Simulation summary

[r²SCAN+D3(BJ)] monoclinic RbBeCl3 (No. 12), Cl_i[0] center, 30-site supercell: net spin moment of the cell = 1 μB, largest spin moment on one atom = 0.368 μB
[BEEF-vdW] tetragonal Zr4MoGe3 (No. 140): formation energy = -0.67 eV/atom